Calculated properties

Compound  Symmetry  Case  Theory  Result
titanium silicide TiSi  #65  -  rev-vdW-DF2  density of electronic states g(E) within roughly 0.4 eV on either side of the Fermi level 0.598 states/eV per atom
zirconium nitride Zr4N3  #139  -  HSE06  density of electronic states g(E) within roughly 0.4 eV on either side of the Fermi level 0.388 states/eV per atom
La2Ir4RhGe3  P-4m2  neutral La-on-Ir antisite (site 3 of 3), 30-atom cell  rev-vdW-DF2  density of electronic states g(E) within roughly 0.4 eV on either side of the Fermi level 0.586 states/eV per atom
YMnB4  Pbam  -  BEEF-vdW  density of electronic states g(E) within roughly 0.4 eV on either side of the Fermi level 0.299 states/eV per atom; degree of spin polarisation around EF 3.43 %; maximum site-projected spin moment 0.993 μ_B
Mn3Al10  P63/mmc  -  HSE06  density of electronic states g(E) within roughly 0.4 eV on either side of the Fermi level 0.335 states/eV per atom; degree of spin polarisation around EF -20.80 %; maximum site-projected spin moment 2.798 μ_B
Sc-Ir compound Sc5Ir3  #2  -  HSE06  density of electronic states g(E) within roughly 0.4 eV on either side of the Fermi level 0.508 states/eV per atom
potassium molybdenum arsenide K2Mo3As3  #187  neutral H interstitial, 32-atom supercell  HSE06  density of electronic states g(E) within roughly 0.4 eV on either side of the Fermi level 0.287 states/eV per atom
strontium platinum silicide Sr2Pt4Si3  #5  -  HISS  density of electronic states g(E) within roughly 0.4 eV on either side of the Fermi level 0.416 states/eV per atom